## the aqueous cleavage of the Si-N bond of Si(OH)3-NHSi(NH2)3 (a cluster model of silicon nitride) by OH⁻, 3 further explicit waters, etchant at 1 mol/L, associative path
r2SCAN-D4/SMD//B3LYP-D4 results
remark: this method missed its lab check
ΔG of the product complex vs. separated reactants (25 °C): -46.6 kJ mol⁻¹

## aqueous cleavage of the Si-F bond of Si(OH)3-F by water (helped by F⁻), 3 further explicit waters, etchant at 1 mol/L, associative path
PBE0-D3(BJ)/SMD//B3LYP-D4 results
remark: this method missed its lab check
ΔG of the product complex vs. separated reactants (25 °C): -0.3 kJ mol⁻¹

## Si–Ge bond cleavage in Si(GeH3)(OH)2-GeH3 (a cluster model of SiGe) by F⁻ in aqueous solution, 2 further explicit waters, etchant at 1 mol/L, associative path
ωB97M-V/C-PCM//B3LYP-D4 results
remark: this method missed its lab check
ΔG of the product complex vs. separated reactants (25 °C): -77.9 kJ mol⁻¹

## H3PO4-mediated Si–N bond cleavage in the Si(NH2)2(OH)-NHSiH3 cluster model of SiN_x in water, 1 further explicit water, etchant at 1 mol/L, associative path
PBE0-D3(BJ)/SMD//B3LYP-D4 results
remark: this method missed its lab check
ΔG of the product complex vs. separated reactants (25 °C): -64.6 kJ mol⁻¹

## Si-N bond breaking by H2PO4⁻(aq) in SiCN modeled as a Si(CH3)2(NH2)-NHSiH3 cluster, 3 further explicit waters, etchant at 1 mol/L, associative path
PBE0-D3(BJ)/SMD//B3LYP-D4 results
remark: this method missed its lab check
ΔG of the product complex vs. separated reactants (25 °C): -20.9 kJ mol⁻¹

## the aqueous cleavage of the Si-N bond of Si(NHSiH3)2(NH2)-NHSiH3 (a cluster model of silicon nitride) by two HF, 3 further explicit waters, etchant at 1 mol/L, its parts already together, associative path
ωB97M-V/SMD//B3LYP-D4 results
remark: this method missed its lab check
ΔG of the product complex vs. separated reactants (25 °C): -95.4 kJ mol⁻¹

## Si-O bond cleavage in Si(OH)2F-OH by H2F3⁻ in aqueous solution, 3 further explicit waters, etchant at 1 mol/L, associative path
ωB97M-V/SMD//B3LYP-D4 results
remark: this method missed its lab check
ΔG of the product complex vs. separated reactants (25 °C): -20.5 kJ mol⁻¹

## aqueous cleavage of the Si-Si bond of Si(OH)F-Si on an edge of a ten-atom cage cut from silicon and capped with H, as on a (100) face (a cluster model of silicon) by acid hydrolysis with H3O⁺, 3 further explicit waters, etchant at 1 mol/L, associative path
LC-ωPBE-D3(BJ)/SMD//B3LYP-D4 results
remark: this method missed its lab check; probably too high, as the hydronium must stay beside the bond
ΔG of the product complex vs. separated reactants (25 °C): -37.7 kJ mol⁻¹